r²SCAN+rVV10 with HSE06 band edges run on Ag2CdSnSe3S (space group Cm, no. 8), Se vacancy, Wyckoff position 2a at (0.63, 0, 0.23), chemical potentials most favourable to the defect (remark: further charges may be stable) finished: E_form (EF at midgap) = 1.69 eV
r2SCAN run on Ti5CN4(011) slab (space group Immm, no. 71), Ti-terminated, with C beneath finished: work function Φ = 3.25 eV
HSE06 run on LiAsF6 (space group R-3, no. 148), O dopant on a F site finished: trap level Et − Ev (+1/0) = 1.95 eV, donor ionization energy (+1/0) = 6.43 eV, acceptor ionization energy (0/-1) = 4.95 eV, trap depth Ec − Et (0/-1) = 3.42 eV
r²SCAN+U+rVV10 run on V3IBr7 (space group Cm, no. 8) finished: saturation magnetisation μ_0M_s = 0.26 T
r2SCAN run on bismuth copper sulfide (Bi5Cu4S10) (space group C2/m, no. 12), (20-1) surface, S-terminated, with Bi beneath finished: surface energy per unit area = 0.23 J/m2
HSE06 run on trirutile-type Li2GeF6, S dopant on a F site, Wyckoff 8j, x = 0.31, y = 0.31, z = 0.35 (remark: further charges may be stable) finished: trap level Et − Ev (+3/+2) = 2.30 eV, trap depth Ec − Et (+3/+2) = 6.51 eV, trap level Et − Ev (+2/+1) = 3.08 eV, trap depth Ec − Et (+2/+1) = 5.73 eV, trap level Et − Ev (+1/0) = 3.57 eV, donor ionization energy (+1/0) = 5.25 eV
r²SCAN with HSE06 band edges run on orthorhombic AgInS2, Ni dopant on an In site, in the growth environment that most promotes this defect (remark: further charges may be stable) finished: E_form (EF at midgap) = 0.86 eV
HSE06 run on 24R-SiC (space group R3m), P on Si's site, site 3a at 0 0 0.46 finished: trap level Et − Ev (+1/0) = 2.54 eV, donor ionization energy (+1/0) = 0.07 eV; vs expt.: SiC (4H, P63mc): defect level below the conduction band 60 meV, or 0.06 eV (for P, donor, hexagonal Si site); SiC (6H, P63mc): defect level below the conduction band 110 meV (for P, donor, cubic sites, electrical measurements)
r2SCAN run on Y2Ru2Si2C (space group C2/m), (001) surface, ending in half a plane of C over Y finished: outward relaxation of surface C atoms relative to the slab center = -0.26 Å
r2SCAN run on erbium copper silicide (ErCu2Si2) (space group I4/mmm, no. 139), (001) surface, terminated by a half layer of Er, with Si beneath finished: work function Φ = 3.34 eV
r²SCAN+rVV10 with HSE06 band edges run on chalcopyrite CdGeAs2 (space group I-42d), O on As's site finished: number of unpaired electrons (q = +1) = 0.00, number of unpaired electrons (q = 0) = 1, number of unpaired electrons (q = -1) = 0.00
r2SCAN run on Sc3RuC4 (space group C2/m), (20-1) surface, ending in 2 C over Sc and Ru finished: work function Φ = 4.24 eV
r2SCAN run on Co2TaGa (space group Fm-3m), (111) surface, ending in half a plane of Ga over Co finished: μ_loc (topmost Co atoms) = 1.27 μ_B
HSE06 run on w-AlN, Ge dopant on an Al site next to the N self-interstitial finished: metastable acceptor ionization energy (0/-1) = 4.85 eV, metastable trap depth Ec − Et (0/-1) = 0.75 eV, metastable trap level Et − Ev (-1/-2) = 4.21 eV, metastable trap depth Ec − Et (-1/-2) = 1.39 eV
r2SCAN run on Sr2Au4Ge3Si(001) slab (space group P-4m2, no. 115), terminated by a half layer of Sr, with Au beneath and, on the other side, terminated by a half layer of Sr, with Ge beneath finished: average surface energy = 1.08 J/m2, directionally averaged mean tensile surface stress f = -0.5 N/m
r2SCAN run on ordered TiGe1.5Si0.5 (space group Pmma, no. 51), single phosphorus impurity atom (remark: it replaces Si; with a chemical potential of -0.27 eV for the replaced atom) finished: solution energy relative to the elemental solute = -0.23 eV